[r²SCAN on r²SCAN+rVV10 geometries] a free-standing (100) film of 8 cation layers cut from tetragonal (P42/nmc) Hf0.5Zr0.5O2, indexed on a 3.6 × 3.6 × 5.2 Å cell, Hf and Zr in alternate planes, with 1 × (O added as a peroxide) on each face per 37 Å² cell (remark: not checked against measurements; it may have no barrier to the lower form; only metastable): surface energy (mean of both faces, relative to the crystal and free O2 at 0 K) = 1.69 J/m2, energy relative to the bulk monoclinic (P21/c) phase and free O2 at 0 K = 602.3 meV per cation, magnitude of the difference between its faces' vacuum levels = 0.03 eV
[LDA on r²SCAN+rVV10 geometries] t-ZrO2 (110) slab in vacuum (P42/nmc, 6 cation layers), 3.6 × 3.6 × 5.2 Å cell setting, surface peroxide formed by adding 2 O per face per 26 Å² cell (remark: not checked against measurements; it may have no barrier to the lower form; only metastable): surface energy (mean of both faces, relative to the crystal and free O2 at 0 K) = 1.52 J/m2, energy relative to the bulk monoclinic (P21/c) phase and free O2 at 0 K = 473.0 meV per cation, magnitude of the difference between its faces' vacuum levels = 0.01 eV
[one-shot HSE06 on r²SCAN+rVV10 orbitals and geometries] freestanding (111)-oriented HfO2 thin film 10 cation layers thick, cut from the ferroelectric orthorhombic Pca2_1 phase, polarized along c, with F⁻ adsorbates on the positive surface and fluorine substituted for oxygen on the negative, each at a coverage of 1 per 45 Å² (remark: not checked against measurements): surface energy (mean of both faces, relative to the crystal and free HF and H2O at 0 K) = 0.79 J/m2, energy relative to the bulk monoclinic (P21/c) phase and free HF and H2O at 0 K = 182.1 meV per cation, energy of the crystal that it was cut from relative to the bulk monoclinic (P21/c) phase = 71.9 meV per cation, energy change from the bare film (per pair of charges put on the faces, taking up HF and giving off H2O, negative if favorable) = -4.092 eV, change in ionisation energy from the bare film (from the bulk band edge, mean of both faces) = 0.20 eV
[r²SCAN on r²SCAN+rVV10 geometries] free-standing rutile (P42/mnm) TiO2(001) slab with 10 cation layers, double-sided adsorption, 4 HF per side per (2×2) cell of 84 Å² (remark: not checked against measurements): surface energy (mean of both faces, relative to the crystal and free HF at 0 K) = -0.04 J/m2, energy change from the bare film (per HF taken up, negative if favorable) = -1.927 eV